Computed values

CCSD(T)//ωB97X-D3(BJ) predicts that the gas-phase protolysis MoCp(CO)2(NO) + CH3OH → Mo(CH3O)(CO)2(NO) + CpH (remark: the same calculation in ωB97M-V missed its lab check on transition metals' reaction enthalpies) has a reaction enthalpy at 298 K of 149.5 kJ/mol.
PBE0-D3(BJ)//ωB97X-D3(BJ) gives the vapor-phase conversion of SiBr₄ and CH₃ into SiBr₃ and CH₃Br by an abstraction mechanism a reaction enthalpy at 298 K of 67.0 kJ/mol.
ωB97M-V//PBE0-D3(BJ) gives the gas-phase reaction Rh(EtCp)(CO)2 + H2 → RhH(CO)2 + EtCpH (remark: not checked against measurements) a reaction enthalpy at 298 K of 171.5 kJ/mol, a Gibbs energy of reaction at 298 K and 1 bar of 149 kJ/mol, a Gibbs energy of reaction at 500 K and 1 bar of 133 kJ/mol and a Gibbs energy of reaction at 700 K and 1 bar of 118 kJ/mol.
ωB97M-V//ωB97X-D3(BJ) gives the gas-phase protolysis TiF4 + CH3CH(CH3)OH → Ti(CH3CH(CH3)O)F3 + HF (remark: this method missed its lab check on transition metals' reaction enthalpies) a reaction enthalpy at 298 K of 17.1 kJ/mol, a Gibbs energy of reaction at 100 °C and 1 bar of 22.5 kJ/mol, a Gibbs energy of reaction at 200 °C and 1 bar of 24.9 kJ/mol, a Gibbs energy of reaction at 300 °C and 1 bar of 27.3 kJ/mol and a Gibbs energy of reaction at 400 °C and 1 bar of 29.8 kJ/mol.
r2SCAN-D4//ωB97X-D3(BJ) predicts that the gas-phase protolysis Ru(dmpd)2 + HCOOH → Ru(HCOO)(dmpd) + Hdmpd (Hdmpd: 2,4-dimethyl-1,3-pentadiene, dmpd: 2,4-dimethylpentadienyl) (remark: the same calculation in ωB97M-V missed its lab check on transition metals' reaction enthalpies) has a reaction enthalpy at 298 K of 74.4 kJ/mol.
r2SCAN-D4//ωB97X-D3(BJ) gives the silyl-transfer reaction BCl₃ + SiH₂Cl₂ → BCl₂SiHCl₂ + HCl in the gas phase (remark: not checked against measurements) a reaction enthalpy at 298 K of 91.6 kJ/mol.
r2SCAN-D4//PBE0-D3(BJ) predicts that the gas-phase reaction Sb(OiPr)3 → Sb(OH)(OiPr)2 + propene (remark: not checked against measurements) has a reaction enthalpy at 298 K of 61.2 kJ/mol.
CCSD(T)//PBE0-D3(BJ) predicts that the gas-phase reaction Ir(MeCp)(cod) → Ir(cod) + MeCp (cod: 1,5-cyclooctadiene) (remark: not checked against measurements) has a reaction enthalpy at 298 K of 481.8 kJ/mol.
ωB97M-V//ωB97X-D3(BJ) predicts that the gas-phase abstraction Si(CH3)3(N(CH3)2) + H → Si(CH2)(CH3)2(N(CH3)2) + H2 has a reaction enthalpy at 298 K of -7.5 kJ/mol, a Gibbs energy of reaction at 100 °C and 1 bar of -16.2 kJ/mol, a Gibbs energy of reaction at 200 °C and 1 bar of -18.6 kJ/mol, a Gibbs energy of reaction at 300 °C and 1 bar of -21.0 kJ/mol and a Gibbs energy of reaction at 400 °C and 1 bar of -23.4 kJ/mol.
CCSD(T)//ωB97X-D3(BJ) predicts that the vapor-phase conversion of SiH₂(CH₃)₂ and OH into SiH₂(CH₂)(CH₃) and H₂O by an abstraction mechanism has a reaction enthalpy at 298 K of -71.8 kJ/mol.
r2SCAN-D4//PBE0-D3(BJ) gives the gas-phase reaction SiCl3OC(CH3)(CHC(CH3)(O)) → SiCl3OC(CH3)(CHCO) + CH3 (remark: not checked against measurements) a reaction enthalpy at 298 K of 348.1 kJ/mol.
r2SCAN-D4//ωB97X-D3(BJ) gives the ligand redistribution WF₆(g) + SiH(CH₃)₃(g) → WHF₅(g) + SiF(CH₃)₃(g) (remark: not checked against measurements) a reaction enthalpy at 298 K of 29.7 kJ/mol.
ωB97M-V//ωB97X-D3(BJ) predicts that the oxidative addition reaction IrCl₃ + SiH₄ → IrH(SiH₃)Cl₃ in the gas phase (remark: this method missed its lab check on transition metals' reaction enthalpies; a ground state's spin is unsure; a species has a lower, rearranged form; strong spin-orbit coupling is left out) has a reaction enthalpy at 298 K of -113.7 kJ/mol, a Gibbs energy of reaction at 100 °C and 1 bar of -58.0 kJ/mol, a Gibbs energy of reaction at 200 °C and 1 bar of -43.0 kJ/mol, a Gibbs energy of reaction at 300 °C and 1 bar of -28.3 kJ/mol and a Gibbs energy of reaction at 400 °C and 1 bar of -13.7 kJ/mol.
r2SCAN-D4//ωB97X-D3(BJ) predicts that the gas-phase silylation Sc(MeCp)3 + SiH4 → Sc(MeCp)2(SiH3) + MeCpH (MeCpH: 1-methylcyclopentadiene) (remark: not checked against measurements) has a reaction enthalpy at 298 K of 95.0 kJ/mol.
ωB97M(2)//PBE0-D3(BJ) gives the gas-phase reaction Nb(CH3O)5 → NbO(CH3O)4 + CH3 (remark: not checked against measurements) a reaction enthalpy at 298 K of 339.2 kJ/mol.
r2SCAN-D4//ωB97X-D3(BJ) gives the gas-phase reaction between SiH(CH₃)₃ and SiHCl yielding the insertion product CH₃Si(CH₃)₂SiH₂Cl a reaction enthalpy at 298 K of -204.7 kJ/mol.